TlGaI4 [P21/c] | r2SCAN+rVV10 | electron mass (at 8° from c) 0.74 m_e | electron mass (at 8° from the normal to the bc plane) 2.0 m_e | electron mass (along b) 5.3 m_e
C12H20N2O [P21, #4] | r2SCAN+rVV10 | electron mass (along c) 4.1 m_e | electron mass (along b) 6.8 m_e
SmDyCF2 [P3m1, #156] | r2SCAN meta-GGA | electron mass (in the ab plane) 0.48 m_e | electron mass (along c) 0.85 m_e
NaTiI4 [P2/m] | r2SCAN+U+rVV10 | electron mass (along b) 6.8 m_e | electron mass (at 10° from [101]) 9.8 m_e | electron mass (at 16° from [10−1]) 19 m_e